Calculated properties

| crystal | case | functional | remark | ETS(covered) − ETS(clean), both relative to the gas phase [eV] |
|---|---|---|---|---|
| reaction Rh(EtCp)(chd)* → Rh(cyclo[C(CHCH3)CHCHCHCH])(chd)* + H* on Rh(211) precovered with 11.2 H per nm² | 1.78 nm² cell, chd: 1,3-cyclohexadiene | RPBE//rev-vdW-DF2 | it binds differently on the clean surface | 0.67 |
| the reaction CH3CH2OH* → CH2CH2OH* + H* on Mo(110) precovered with 4.5 N(CH3)2 per nm² | 1.12 nm² cell | optB88-vdW//rev-vdW-DF2 | the same calculation in rev-vdW-DF2 missed its lab check on clean surfaces' barriers; the layer rearranges into a higher form than its reference, and a lower one may exist; it binds differently on the clean surface | 0.81 |
| N2O(ads) → NO(ads) + N(ads) on Ru(0001) at a CH2CHCHCH2 precoverage of 2.0 nm⁻² | 1.02 nm² surface supercell | r²SCAN+rVV10//rev-vdW-DF2 | the same calculation in rev-vdW-DF2 missed its lab check on clean surfaces' barriers; the clean surface's value is doubtful | -0.15 |
| decomposition of SiH2I2* to SiHI2* + H* over silicon-terminated tetragonal WSi2(112) with preadsorbed bromine (6.4 atoms/nm²) | 1.24 nm² surface supercell | optB88-vdW//rev-vdW-DF2 | the same calculation in rev-vdW-DF2 missed its lab check on clean surfaces' barriers; the layer has a lower arrangement that the search missed; the surface itself rearranges; the layer rearranges into a higher form than its reference, and a lower one may exist; it binds differently on the clean surface | 1.71 |
| reaction Ni(CH2CHCH2)2* → Ni(CH2CHCH2)* + CH2CHCH2* on Ni-terminated δ-Ni2Si(100) (axes b < a < c) precovered with 7.6 H per nm² | 1.05 nm² surface supercell | r²SCAN+rVV10//rev-vdW-DF2 | the same calculation in rev-vdW-DF2 missed its lab check on clean surfaces' barriers; it binds differently on the clean surface | 0.49 |
| decomposition of Al(CH3)2Cl* to Al(CH3)Cl* + CH3* on the (110) face of CoAl terminated by both aluminum and cobalt and carrying 14.3 Al adatoms per square nanometer | 0.91 nm² surface supercell | rev-vdW-DF2 | this method missed its lab check on clean surfaces' barriers; the clean surface's value is doubtful | -0.22 |
| reaction Co(EtCp)2* → Co(cyclo[C(CHCH3)CHCHCHCH])(EtCp)* + H* on Si-terminated CoSi2(111) precovered with 8.1 H per nm² | 1.49 nm² surface supercell | optB88-vdW//rev-vdW-DF2 | the same calculation in rev-vdW-DF2 missed its lab check on clean surfaces' barriers; the layer has a lower arrangement that the search missed; it binds differently on the clean surface | 0.18 |
| *CoH(PF3)4 → *CoH(PF3)3 + *PF3 on CoSi(100) (Co/Si-terminated, Si precoverage 14.1 nm⁻²) | 1.56 nm² surface supercell | optB88-vdW//rev-vdW-DF2 | the same calculation in rev-vdW-DF2 missed its lab check on clean surfaces' barriers; the clean surface's value is doubtful | 0.84 |
| splitting of surface-bound SiH4 into adsorbed SiH3 and one hydrogen adatom on the silicon-terminated (110) face of Mo3Si precovered with 6.7 iodine atoms per square nanometer | 1.35 nm² surface supercell | r²SCAN+rVV10//rev-vdW-DF2 | the same calculation in rev-vdW-DF2 missed its lab check on clean surfaces' barriers; the layer rearranges into a higher form than its reference, and a lower one may exist; it binds differently on the clean surface | 1.94 |
| surface reaction Al(CH3)2Cl* → Al(CH3)2* + Cl* on the (110) face of NiAl with mixed Al–Ni termination and 2.4 preadsorbed OCH(CH3)CH2N(CH3)2 per nm² | 1.64 nm² cell, dmap: 1-dimethylamino-2-propoxide | RPBE//rev-vdW-DF2 | the layer has a lower arrangement that the search missed; the clean surface's cell may differ in width | 0.26 |
| reaction Al(CH3CH(CH2)CH3)3* → Al(CH3CH(CH2)CH3)2* + CH3CH(CH2)CH3* on Al/Sc-terminated Al3Sc(111) precovered with 2.0 (MeCp) per nm² | 2.03 nm² surface supercell | optB88-vdW//rev-vdW-DF2 | the same calculation in rev-vdW-DF2 missed its lab check on clean surfaces' barriers; the surface itself rearranges; it binds differently on the clean surface | 0.12 |
| decomposition of SiH2I2* to SiH2I* + I* over silicon-terminated tetragonal MoSi2(112) with preadsorbed bromine (6.5 atoms/nm²) | 1.24 nm² surface supercell | rev-vdW-DF2 | this method missed its lab check on clean surfaces' barriers; the layer has a lower arrangement that the search missed; the barrier may be too high, as the path starts above the reactants' lowest state; the surface itself rearranges; the layer rearranges into a higher form than its reference, and a lower one may exist; it binds differently on the clean surface | 2.12 |
| reaction Cu(hfac)(cod)* → Cu(hfac)* + cod* on Al-terminated θ-CuAl2(001) precovered with 3.8 CH3 per nm² | 1.83 nm² cell, cod: 1,5-cyclooctadiene, hfac: hexafluoroacetylacetonate | r²SCAN+rVV10//rev-vdW-DF2 | the same calculation in rev-vdW-DF2 missed its lab check on clean surfaces' barriers; the saddle has no imaginary mode on a rigid slab; the surface itself rearranges; the search may have missed a lower arrangement of the layer; the clean surface's value is doubtful; further bonds break past the saddle | -0.23 |
| surface reaction N2H4(ads) → 2 NH2(ads) on Ir(211) with 1.6 preadsorbed Cp ligands per nm² | 1.82 nm² surface supercell | rev-vdW-DF2 | this method missed its lab check on clean surfaces' barriers; the clean surface's cell may differ in width | 0.45 |
| the reaction Si3H8* → SiH3SiH2SiH2* + H* on Si-terminated NiSi2(111) precovered with 7.8 CO per nm² | 1.15 nm² cell | rev-vdW-DF2 | this method missed its lab check on clean surfaces' barriers; the layer has a lower arrangement that the search missed; the surface itself rearranges; counts from the reactant's rearranged layer; the top may be too high, as its layer is in a higher form than the reactant's; the layer is metastable; it binds differently on the clean surface | -0.07 |
| reaction NiCl2* + Si* → NiCl* + SiCl* on Ni/Si-terminated NiSi(111) precovered with 2.6 Si per nm² | 1.16 nm² surface supercell | rev-vdW-DF2 | this method missed its lab check on clean surfaces' barriers | 1.22 |
| the reaction SiH3Cl* → SiH3* + Cl* on Si-terminated NbSi2(10-12) precovered with 16.3 F per nm² | 1.53 nm² cell | RPBE//rev-vdW-DF2 | the layer has a lower arrangement that the search missed; the barrier may be too high, as the path starts above the reactants' lowest state; the saddle has no imaginary mode on a rigid slab; the surface itself rearranges; the layer rearranges into a higher form than its reference, and a lower one may exist; may include a further rebuilding of the surface; it binds differently on the clean surface | 4.67 |
| AlH(CH3)2* dissociation to Al(CH3)2* + H* on the (100) face of Al-terminated RuAl carrying 11.2 CO per nm² | 1.07 nm² surface supercell | RPBE//rev-vdW-DF2 | the surface itself rearranges; the layer rearranges into a higher form than its reference, and a lower one may exist; it binds differently on the clean surface | 3.91 |
| Si3H8* dissociation to SiH3SiHSiH3* + H* on the (10-12) face of Si-terminated TaSi2 carrying 7.9 CH3 per nm² | 1.53 nm² surface supercell | RPBE//rev-vdW-DF2 | the layer has a lower arrangement that the search missed; the saddle has no imaginary mode on a rigid slab; the surface itself rearranges; counts from the reactant's rearranged layer; the top may be too high, as its layer is in a higher form than the reactant's; the saddle is mainly another motion than the bond's breaking; it binds differently on the clean surface; further bonds break past the saddle | 3.03 |
| the reaction Rh(C2H4)2* → Rh(C2H4)* + C2H4* on Al/Rh-terminated RhAl(110) precovered with 4.0 Al(CH3) per nm² | 1.01 nm² cell | RPBE//rev-vdW-DF2 | - | -0.11 |
| TiF4* dissociation to TiF3* + F* on the (110) face of Al-terminated Al3Ti carrying 5.7 C2H5 per nm² | 1.4 nm² surface supercell | optB88-vdW//rev-vdW-DF2 | the same calculation in rev-vdW-DF2 missed its lab check on clean surfaces' barriers; the barrier may be too high, as the path starts above the reactants' lowest state; the saddle has no imaginary mode on a rigid slab; the layer rearranges into a higher form than its reference, and a lower one may exist | 1.40 |